DFT results

Within r²SCAN+rVV10, an IrScY(001) slab (space group Pnma) (8.6 Å film) is found to have a near-Fermi-level density of states (DOS, window half-width ≈ 0.2 eV) of 0.886 states/eV per atom.